DFT results

1. VBaO₃F (Pnma): HSE06 calculated least direct gap 4.59 eV